Calculated properties

crystal, system, theory, remark, electron affinity [eV]
ScBiSb2Te6, "V_Te⁰ defect (site 2 of 6) in a sheet, 20-atom cell", r2SCAN meta-GGA, doubtful, 4.62